Simulation summary

Q: What does r2SCAN give for Hf2FeCu (Fm-3m)?
A: The V/N is 16.2 A^3/atom.

Task: estimate the r2SCAN result for Ag₂ClF (Cmce, No. 64).
Answer: m_e* 0.43 m_e

Task: estimate the r2SCAN+U+rVV10 result for Cs₂NiBrCl₆ (I4/mmm, No. 139).
Answer: Ni–Cl nearest-neighbor distance 2.22 Å, Br–Cl nearest-neighbor distance 2.38 Å and Cs–Cl nearest-neighbor distance 3.72 Å

Task: estimate the HSE06 result for Sr₃Pb₃Cu₃O₈Cl (Pm, No. 6).
Answer: calculated E_g (direct) 0.68 eV